DFT results

Within DFT-r2SCAN, Ba3SiO in Imma (remark: without LO-TO splitting) is found to have a highest Γ-point phonon frequency of 309 cm⁻¹.